1. gaseous Mg(OAc)2⁺, doublet, rearranged, cation of: bis(acetato)magnesium: ωB97X-D3(BJ) ZPVE 2.768 eV
2. gaseous [(AlMe2(OiPr))2]⁺, doublet, cation of: isopropoxodimethylaluminium dimer: ωB97X-D3(BJ) ZPVE 9.337 eV